C18H18O4S2 (C2) | r2SCAN+rVV10 | E_hull 179 meV per atom | E_coh 4.93 eV per atom | mass density 1.50 g/cm³